Calculated properties

MoC [P$\bar{6}$m2], titanium diffusion by exchange with a vacancy, substitutional on the Mo site, paired with V_Mo by HSE06 on r²SCAN geometries (remark: not checked against measurements; a hybrid on so coarse a k-mesh is unreliable in a metal; activation energies built on it missed their lab check) => migration barrier (within the (001) plane) 3.08 eV
Ti2AlN [P63/mmc], In migration by the interstitial mechanism by RPBE on r²SCAN geometries (remark: not checked against measurements) => migration barrier (within the (001) plane) 0.92 eV, upper bound on the migration barrier (in all three dimensions) 11.50 eV, solution energy at the highest saddle (against bulk In) 3.58 eV
diffusion of the interstitial O along the Σ7 (321)[-111] symmetric tilt grain boundary in CsCl-type RuAl by RPBE (remark: not checked against measurements) => migration barrier (along [-111]) 0.91 eV, migration barrier (along [1-45]) 1.50 eV, migration barrier in the easiest direction minus the bulk's -0.35 eV, migration barrier in the easiest direction minus the bulk's, plus the segregation energy -1.39 eV
Ni$_3$Si [Pm$\bar{3}$m], scandium diffusion by exchange with a vacancy, starting from Sc_Ni + V_Ni, lowest-energy pair with Sc moved to the Si site by RPBE on r²SCAN geometries (remark: not checked against measurements; an upper bound; activation energies built on it missed their lab check) => migration barrier (in all three dimensions) 1.11 eV, top of the highest hop in which the guest moves (above the lowest guest-vacancy pair) 0.02 eV
Ru$_2$Al$_3$ [I4/mmm], tin diffusion by exchange with a vacancy, substitutional on the Al site, paired with V_Al by PBEsol on r²SCAN geometries (remark: not checked against measurements; an upper bound; activation energies built on it missed their lab check) => migration barrier (within the (001) plane) 1.54 eV, upper bound on the migration barrier (in all three dimensions) 3.95 eV, top of the highest hop in which the guest moves (above the lowest guest-vacancy pair) 1.05 eV
IrO2 [P42/mnm], In migration by the vacancy mechanism, on Ir's site, paired with a vacancy of Ir by PBEsol on r²SCAN geometries (remark: not checked against measurements; activation energies built on it missed their lab check) => migration barrier (along [1-10]) 4.61 eV, upper bound on the migration barrier (within the (001) plane) 4.69 eV, upper bound on the migration barrier (in all three dimensions) 4.82 eV, top of the highest hop in which the guest moves (above the lowest guest-vacancy pair) 2.50 eV
NiSi$_2$ [Fm$\bar{3}$m], palladium diffusion by exchange with a vacancy, substitutional on the Si site, paired with V_Si by RPBE on r²SCAN geometries (remark: not checked against measurements; a lower, disordered structure isn't counted; activation energies built on it missed their lab check) => migration barrier (in all three dimensions) 1.32 eV, top of the highest hop in which the guest moves (above the lowest guest-vacancy pair) 1.32 eV
CaF$_2$ [Fm$\bar{3}$m], diffusion of interstitial silver, path: the lowest for long-range travel, charge 0 by GGA-PBEsol (remark: not checked against measurements) => migration barrier 1.00 eV, migration volume (positive if pressure raises the barrier) 0.5 Å³